First-principles data

ordered In0.5Ga0.5Se, neutral vacancy on the gallium sublattice in a sheet, 48-atom cell / DFT-r2SCAN / geometric thickness (center to center of the outermost atoms): 4.059 angstrom / mean outward NN displacement Δr around the defect: -0.264 angstrom / maximum atomic displacement in the host lattice: 0.986 angstrom
BN, neutral N vacancy in a sheet, 32-atom cell / DFT (LDA) / ionization potential: 3.4 eV
tetragonal Ba2Mg intermetallic (I4/mcm) / MACE-MPA-0 (machine-learned potential) / volume: 50 Å³/atom
hexagonal Ba2H3NO6 (P-62m) / HSE06@PBE / theoretical band gap: 4.8 eV
hexagonal indium gallium nitride InGa2N3 (P63mc), gallium-site iron (site 1 of 2), 1 in 12 / DFT-PBE (remark: doubtful) / substitutional energy: 1.8 eV
rhombohedral antimony triselenide, free-standing 2D crystal, 1 layer / r²SCAN+D4 / EA: 4.8 eV [observed: Sb2Se3 (Pnma): electron affinity 4.15 eV]
tetragonal titanium orthosilicate (TiSiO4) (I-4m2), neutral silicon antisite on the titanium site, under -1.5% of biaxial strain in the (001) plane (on the ordered crystal's own axes), 24-atom cell / DFT-PBE / theoretical largest eigenvalue gap in the neighborhood of the Fermi level: 3.681 eV / theoretical energy separation between the highest filled and lowest empty states: 3.681 eV
hexagonal LiAg intermetallic (P63/mmc) / PW91 / theoretical band gap: 0.0 eV
tetragonal barium strontium niobium oxide BaSrNb2O6 (P4/mmm), neutral vacancy on the oxygen sublattice (6-fold site), 30-atom cell, from the pure elements / SevenNet-l3i5 (machine-learned potential) / energy of formation: 5.9 eV
ScIn3O6 (R3), Sn substituting for In (site 1 of 3), 1 in 9 / DFT-PBE / unit-cell edge length a: 5.542 angstrom / c lattice constant: 14.73 angstrom / avg. dopant–NN distance (6 neighbors): 2.145 angstrom / change in average atomic volume: 0.792 %
hexagonal Zn3SSe2 (P63mc), (10-10) surface plane, 6.9 Å film / RPBE / surface energy: 0.2 J m⁻²
orthorhombic Ga2Sb2SeSTe4 (Imm2) / DFT-PBEsol / crystal density: 6.402 g/cm^3 / mean nearest-neighbor separation: 2.855 angstrom / unit-cell edge length a: 4.097 angstrom / lattice constant b: 5.982 angstrom / c lattice constant: 21.26 angstrom / average distance from Se to its 6 nearest neighbors: 3.053 angstrom